DFT results

Task: estimate the r2SCAN+rVV10 result for NaNdPt4 (F-43m).
Answer: enthalpy of formation -0.9 eV per atom

Task: estimate the r2SCAN+rVV10 result for YZrGe (P4/nmm).
Answer: enthalpy of formation -0.8 eV per atom

Q: What does r2SCAN give for YIn17Al6O36 (P1)?
A: The enthalpy of formation is -2.3 eV per atom.

Task: estimate the r2SCAN result for Sm3BiO6 (R-3).
Answer: enthalpy of formation -3.1 eV per atom